r2SCAN+rVV10 gives ZrSn2Se4Te2 (space group P3m1) (+0.75% biaxial strain in the (0001) plane) a near-Fermi-level density of states (DOS, window half-width ≈ 0.2 eV) of 0.122 states/eV per atom.